Simulation summary

aluminum orthovanadate (#2) by r2SCAN meta-GGA -> exothermicity of the reaction with ice 0.10 eV per molecule, first-step mass uptake from ice 12.7 %
strontium gallate (#62) by r2SCAN meta-GGA (remark: the crystal is unstable) -> exothermicity of the reaction with ice 0.33 eV per molecule
BaCr<sub>2</sub>P<sub>4</sub>O<sub>14</sub> (#2) by r2SCAN+U -> exothermicity of the reaction with ice 0.04 eV per molecule
Magnéli phase V5O9 (P-1) by r2SCAN+U -> exothermicity of the reaction with ice 0.47 eV per molecule
calcium-ferrite-type CaGa2O4 (Pnma) by r2SCAN meta-GGA (remark: the crystal is unstable) -> exothermicity of the reaction with ice 0.60 eV per molecule
ZrSrP<sub>2</sub> (#166) by r2SCAN meta-GGA -> exothermicity of the reaction with ice 1.82 eV per molecule, first-step mass uptake from ice 3.2 %
ferroelectric orthorhombic zirconium oxide by r2SCAN meta-GGA -> exothermicity of the reaction with ice 0.00 eV per molecule, first-step mass uptake from ice 0.00 %
CaY2O4 (Fd-3m) by HSE06 hybrid DFT (remark: the crystal is unstable) -> exothermicity of the reaction with ice 0.80 eV per molecule
CrBa<sub>3</sub>O<sub>6</sub> (#36) by r2SCAN+U (remark: the crystal is unstable) -> exothermicity of the reaction with ice 1.13 eV per molecule
ZrSi<sub>2</sub>O<sub>6</sub> (#15) by HSE06 hybrid DFT (remark: the crystal is unstable) -> exothermicity of the reaction with ice 0.63 eV per molecule
rock-salt SrO (Fm-3m) by r2SCAN meta-GGA -> exothermicity of the reaction with ice 0.78 eV per molecule, first-step mass uptake from ice 17.4 %
yttrium vanadate (#141) by r2SCAN meta-GGA -> exothermicity of the reaction with ice 0.00 eV per molecule, first-step mass uptake from ice 0.00 %